Computed values

formula & space group & case & functional & calculated smallest valence-to-conduction band gap at the same k-point [eV] \\
\hline
tetragonal NaAg2AsO4(100) & I-42m & 12.3 Å film & HSE06 & 2.159 \\